Simulation summary

| formula | space group | case | method | ΔEf [eV] |
|---|---|---|---|---|
| Ag₂GeS₂Se | #44 | neutral Ag vacancy, Ag-rich growth conditions | r²SCAN+rVV10 | 0.33 |
| BaSe₂Te | #6 | neutral Te vacancy, Te-rich growth conditions | r²SCAN+rVV10 | 0.36 |
| ordered PbZr₀.₇₅Ti₀.₂₅O₃ | #6 | neutral Ti vacancy, Ti-rich growth conditions | r2SCAN | 12.94 |
| TbBiSe3 | R3m | neutral Se vacancy, Se-rich | r²SCAN+rVV10 | 2.18 |
| La₂Pt₃Si | #26 | neutral La vacancy, La-rich growth conditions | r2SCAN | 4.04 |
| Ag₃ScZn₈ | #156 | neutral Zn vacancy, Zn-rich growth conditions | r2SCAN | 0.30 |
| O₄ScTa | #60 | neutral O vacancy, O-rich growth conditions | r2SCAN | 6.89 |
| CrMg₂N₃ | #36 | neutral N vacancy, N-rich growth conditions | r²SCAN+rVV10 | 2.36 |
| BaO₃Zn₂ | #71 | neutral Zn vacancy, Zn-rich growth conditions | r²SCAN+rVV10 | 4.37 |
| S₄Se₄SiV₄ | #216 | neutral Se vacancy, Se-rich growth conditions | r²SCAN+rVV10 | 2.85 |
| UPtGa | P-62m | neutral U vacancy, U-rich | r2SCAN | 2.61 |
| CaSnO3 | R-3 | neutral Sn vacancy, Sn-rich | r2SCAN | 10.71 |